formula  symmetry  case  theory  result
orthorhombic K3NbSe4  Pnma, no. 62  -  r2SCAN and r2SCAN+rVV10  static dielectric constant ε_0 8
hexagonal Sm3AgSiS7  P63, no. 173  -  r2SCAN meta-GGA  maximum Pockels coefficient r_max 1.26 pm/V; maximum electro-optic figure of merit n³r 22.1 pm/V; maximum n³r/ε with ε along the applied field 1.41 pm/V
LiSr2CoN2  P42/mnm  -  r2SCAN meta-GGA  mean atomic volume 18 Å³ per atom
orthorhombic K2SiAs2  Ibam, no. 72  evaluated at temperature T = 600 K  r2SCAN+rVV10  phonon thermal conductivity 0.90 W/m·K; isotopically pure lattice thermal conductivity 0.90 W/m·K; κ_lat (grain size 100 nm) 0.78 W/m·K; lattice thermal diffusivity 0.64 mm²/s; ρc_v 1.40 MJ/(m³ K); anharmonic phonon line width in % of frequency (heat-capacity-weighted average) 5.8